orthorhombic YScGa2 (No. 38) was studied in r2SCAN, where its elastic stiffness constant C44 equals 42.4 GPa, its elastic stiffness constant C55 equals 48.5 GPa and its elastic stiffness constant C66 equals 77.6 GPa.
Within r2SCAN, tetragonal Ca4Pt2N (No. 139) is found to have a DOS(E_F) of 0.46 per eV per atom.